A C atom (in C6H13O3V; bonded to 3 H and C; C-C 1.49 Å; one of 2 alike) of the adsorbed product of the step O-VO(OiPr)2* + H → O-VO(OiPr)(OCMe2)* + H2 (earlier: VO(OiPr)3 binds at O-H and loses OiPr as iPrOH) on hydroxylated α-cristobalite SiO$_2$(101) (single silanols, 4.9 OH/nm²) (θ = 0.61 nm⁻²) was studied in r²SCAN ΔSCF on r²SCAN+rVV10 geometries (remark: not checked against measurements; the product may have lower forms), where its initial-state part of the C 1s shift (relative to C bonded to 3 H and C in gaseous VO(OiPr)3) equals 1.17 eV.
Within r²SCAN ΔSCF on r²SCAN+rVV10 geometries, a C atom (bonded to H, N and C; one of 2 alike) of intact adsorbed pyridine on aminated monoclinic HfO2(001), with 3.8 bridging NH2 and 3.8 bridging OH per nm² (coverage 0.95 per nm²) (remark: not checked against measurements; the surface is metastable, as it has a lower form) is found to have an initial-state part of the C 1s shift (relative to C bonded to H, N and C in gaseous pyridine) of 0.58 eV.
A C atom (in C2H3O2; bonded to 2 O and C) of reacted acetic acid (split into C2H3O2 (on La) and H (on O)) on hydroxylated h-La$_2$O$_3$(0001) with 10.0 OH nm⁻² (θ = 0.83 nm⁻²) was studied in r²SCAN ΔSCF on r²SCAN+rVV10 geometries (remark: not checked against measurements; one of several forms of this termination; the surface is metastable, as it has a lower form; other products may be lower), where its initial-state part of the C 1s shift (relative to C bonded to 2 O and C in gaseous AcOH) equals -1.11 eV.